Computed values

| Formula | System | Theory | Remark | Result |
|---|---|---|---|---|
| subsurface O (interstitial) at stepped Rh(211) | areal oxygen concentration 1.4 nm⁻², lowest-energy configuration with the atom in the first 2.15 Å below the surface | rev-vdW-DF2 | - | signed vertical distance of O above the clean slab's top atoms -0.72 angstrom; d_min(O–Rh) 1.90 angstrom; Bader net atomic charge Q(O) -0.80 e |
| O adsorbed on Si-terminated ZrSi2(021) | c < a < b, 1.6 O nm⁻², lowest-energy position | rev-vdW-DF2 | - | signed vertical distance of O above the clean slab's top atoms 0.36 angstrom; d_min(O–Si) 1.72 angstrom; d_min(O–Zr) 2.24 angstrom; Bader net atomic charge Q(O) -1.43 e |
| Al-terminated RuAl(100) with subsurface interstitial O | O coverage 9.8 atoms/nm² (7 per cell), most weakly bound atom at its most stable site 2.15–4.3 Å below the surface, the rest staying adsorbed | rev-vdW-DF2 | the layer reconstructs the surface, and other reconstructions may be lower | signed vertical distance of O above the clean slab's top atoms -2.72 angstrom; d_min(O–Al) 1.81 angstrom; d_min(O–Ru) 2.12 angstrom; distance from O to its nearest O neighbor in the adlayer 4.16 angstrom; Bader net atomic charge Q(O) -1.40 e |
| TS geometry for migration of atomic oxygen into Pd(111) | adsorbed oxygen at 15.1 atoms per nm² (9 per cell), only the most loosely bound atom going subsurface, between its most favorable sites on the surface and at most 2.15 Å below it | rev-vdW-DF2 | the highest saddle may be that of a move along the surface; the saddle leads to a state with a displaced host atom | signed vertical distance of O above the clean slab's top atoms 1.15 angstrom; d_min(O–Pd) 1.97 angstrom; distance from O to its nearest O neighbor in the adlayer 2.69 angstrom; Bader net atomic charge Q(O) -0.58 e |